{"compound": "TaWC2", "space_group": "P4/mmm", "system": "+2.4% biaxial strain in the (001) plane, other dimensions held", "method": "r²SCAN", "electronic density of states near the Fermi level (within about 0.2 eV) [states/eV per atom]": 0.406, "average Fermi velocity [10⁵ m/s]": 8.349, "average in-plane stress (tensile positive) [GPa]": 19.57}
{"compound": "C1 O1 V2", "space_group": "P-6m2, no. 187", "method": "GGA-PBEsol", "remark": "doubtful", "electronic density of states near the Fermi level (within about 0.2 eV) [states/eV per atom]": 0.140}
{"compound": "NbTaS4", "space_group": "P2/m", "system": "at 1 GPa", "method": "r2SCAN+rVV10", "electronic density of states near the Fermi level (within about 0.2 eV) [states/eV per atom]": 0.545}
{"compound": "Ge2 Ni1 Pd1", "space_group": "Pmn21, no. 31", "method": "GGA-PBE", "electronic density of states near the Fermi level (within about 0.2 eV) [states/eV per atom]": 0.345}
{"compound": "Bi", "space_group": "I41/amd, no. 141", "method": "GGA-PBE", "electronic density of states near the Fermi level (within about 0.2 eV) [states/eV per atom]": 0.564, "average Fermi velocity [10⁵ m/s]": 14.00}
{"compound": "Zr2Ga6C", "space_group": "Fm-3m", "system": "on the lattice of Ti2Ga6C", "method": "r2SCAN+SOC", "electronic density of states near the Fermi level (within about 0.2 eV) [states/eV per atom]": 0.552}
{"compound": "GdCoAgB2", "space_group": "I-4m2", "method": "rSCAN", "electronic density of states near the Fermi level (within about 0.2 eV) [states/eV per atom]": 0.556, "spin polarisation near the Fermi level [%]": -20.75, "max. atomic spin moment ms [μB]": 6.803}
{"compound": "Ge2BiGaTe5", "space_group": "P3m1", "system": "+3% uniaxial strain along [1-100], other dimensions held", "method": "LDA", "remark": "doubtful: the cells may differ in a second way, such as a distortion that only some of them made, so their differences needn't come from the stated change", "electronic density of states near the Fermi level (within about 0.2 eV) [states/eV per atom]": 0.357}
{"compound": "Hf1 Sn2", "space_group": "P6222, no. 180", "system": "ε_biax = -1.2% in the (0001) plane", "method": "GGA-PBEsol", "electronic density of states near the Fermi level (within about 0.2 eV) [states/eV per atom]": 0.405, "average in-plane stress (tensile positive) [GPa]": -3.150}
{"compound": "MgAl2CGe", "space_group": "P3m1", "system": "-2.4% uniaxial strain along [0001]", "method": "SCAN", "electronic density of states near the Fermi level (within about 0.2 eV) [states/eV per atom]": 0.111}
{"compound": "Heusler Rh2CuSn", "space_group": "Fm-3m", "system": "+3.6% biaxial strain in the (001) plane, other dimensions held", "method": "GGA-PBE", "electronic density of states near the Fermi level (within about 0.2 eV) [states/eV per atom]": 0.425, "average Fermi velocity [10⁵ m/s]": 4.831, "energy relative to the unstrained structure [meV per atom]": 40.86, "average in-plane stress (tensile positive) [GPa]": 11.23}
{"compound": "TiPdSi2", "space_group": "P21/m", "system": "+2.4% biaxial strain in the (100) plane, other dimensions held", "method": "LDA", "electronic density of states near the Fermi level (within about 0.2 eV) [states/eV per atom]": 0.344, "energy relative to the unstrained structure [meV per atom]": 16.39, "average in-plane stress (tensile positive) [GPa]": 7.163}
{"compound": "Cr3Si", "space_group": "Fm-3m", "method": "GGA-PBE", "remark": "doubtful", "electronic density of states near the Fermi level (within about 0.2 eV) [states/eV per atom]": 0.721, "average Fermi velocity [10⁵ m/s]": 2.542, "spin polarisation near the Fermi level [%]": -31.34, "max. atomic spin moment ms [μB]": 1.384}
{"compound": "Hf2Zr2C3N", "space_group": "R3m", "method": "SCAN", "electronic density of states near the Fermi level (within about 0.2 eV) [states/eV per atom]": 0.149}
{"compound": "As2 Cd3 I2 Mn1", "space_group": "P3m1, no. 156", "method": "GGA-PBE", "remark": "doubtful", "electronic density of states near the Fermi level (within about 0.2 eV) [states/eV per atom]": 0.108, "spin polarisation near the Fermi level [%]": -41.39}
{"compound": "Ag1 Cu2 Sn1", "space_group": "Fm-3m, no. 225", "method": "PBE+D3(BJ)", "electronic density of states near the Fermi level (within about 0.2 eV) [states/eV per atom]": 0.226, "average Fermi velocity [10⁵ m/s]": 11.75}
{"compound": "rocksalt NbC", "method": "LAK", "electronic density of states near the Fermi level (within about 0.2 eV) [states/eV per atom]": 0.358, "average Fermi velocity [10⁵ m/s]": 8.414}
{"compound": "Ge1 Nb1 Si1 V1", "space_group": "Pmm2, no. 25", "system": "external pressure of 10 GPa", "method": "PW91", "electronic density of states near the Fermi level (within about 0.2 eV) [states/eV per atom]": 0.461}
{"compound": "C1 Si1 Ti1 W1", "space_group": "R3m, no. 160", "method": "WC", "electronic density of states near the Fermi level (within about 0.2 eV) [states/eV per atom]": 0.718, "average Fermi velocity [10⁵ m/s]": 3.797}
{"compound": "I1 Mo1 P1", "space_group": "P-6m2, no. 187", "method": "PW91", "electronic density of states near the Fermi level (within about 0.2 eV) [states/eV per atom]": 0.685}
{"compound": "L12 TiPt3", "space_group": "Pm-3m", "method": "GGA-PBE", "remark": "doubtful", "electronic density of states near the Fermi level (within about 0.2 eV) [states/eV per atom]": 0.359}
{"compound": "Al1 Ir4 Ti1", "space_group": "F-43m, no. 216", "method": "r2SCAN+rVV10", "electronic density of states near the Fermi level (within about 0.2 eV) [states/eV per atom]": 0.773}
{"compound": "Ga1 P2 Sb1", "space_group": "P-4m2, no. 115", "system": "keeping the GaAlP2 lattice", "method": "PBEsol+D3(BJ)", "electronic density of states near the Fermi level (within about 0.2 eV) [states/eV per atom]": 0.586}
{"compound": "RbLiAu2", "space_group": "P4/mmm", "system": "at 2 GPa", "method": "GGA-PBE", "electronic density of states near the Fermi level (within about 0.2 eV) [states/eV per atom]": 0.207}